DFT results

With r2SCAN, we obtain for the (101) surface of MoCr8 (I4/mmm) (10.8 Å film) a theoretical energy band gap of 0.00 eV.
Calculations on Cu3NiCo (I4mm) with HSE06 yield a theoretical energy band gap of 0.00 eV.
With r2SCAN, we obtain for the (001) surface of Y4CTe2 (C2/m) (7.3 Å film) a theoretical energy band gap of 0.00 eV.
Calculations on HfFe2F8 (I-42m) with PBEsol+DMFT yield a theoretical energy band gap of 3.96 eV.
With HSE06, we obtain for the (100) surface of Ni5Pd2Co2 (C2/m) (t_film = 15.4 Å) a theoretical energy band gap of 0.00 eV.
With HSE06, we obtain for the (11-20) surface of HgSbAs (R3m) (t_film = 5.8 Å) (remark: doubtful) a theoretical energy band gap of 0.41 eV.
Calculations on the (110) surface of Sr4CaO5 (I4/m) (22.6 Å film) with r2SCAN+D4 yield a theoretical energy band gap of 2.71 eV.
Calculations on PbZr2Ba3O9 (P-3m1) with DD-r2SCANH yield a theoretical energy band gap of 5.18 eV.
With HSE06, we obtain for the (010) surface of Hg4CdSeTe4 (Imm2) (t_film = 6.8 Å) a theoretical energy band gap of 1.17 eV.
With r2SCAN, we obtain for Ba2Sr2Pd2Au (R3m) a theoretical energy band gap of 0.00 eV.
With HSE06, we obtain for the (110) surface of Mg2C (Fm-3m) (15.3 Å film) a theoretical energy band gap of 1.32 eV.
Calculations on the (001) surface of HgRb2GeSe4 (I-42m) (t_film = 6.9 Å) with HSE06 yield a theoretical energy band gap of 1.20 eV.
With optPBE-vdW, we obtain for Mn2Ge (Fmmm) a theoretical energy band gap of 0.00 eV.
When Cu2ZnGeSe4 (phase not stated) is measured, the band gap is 1.63 eV (direct). With HSE06, we obtain for stannite Cu2ZnGeSe4 (I-42m) a theoretical energy band gap of 0.82 eV.
Calculations on the (100) surface of Ag8Sn3 (C2/m) (9.1 Å film) with optB88-vdW yield a theoretical energy band gap of 0.00 eV.
With HSE06, we obtain for ordered Sr0.5Ca0.5Te2 (P4/nbm) a theoretical energy band gap of 0.79 eV.